Simulation summary

Compound, Symmetry, Case, Functional, Remark, Computed bandgap energy [eV]
MnCr₂Co₃ intermetallic, "C2/m, monoclinic", constrained to the MnPt₂Co₃ lattice, HISS, doubtful: the cell isn't fully relaxed, 0.0